Calculated properties

At the r2SCAN-D4 level, MOF-74(Mg) with 2 out of 6 Mg atoms replaced by Mn and Cl on the aromatic rings shows an energy released on binding PH3 of 73.2 kJ mol⁻¹, a ρ of 1.24 g/cm^3 and a Df of 8.5 Å.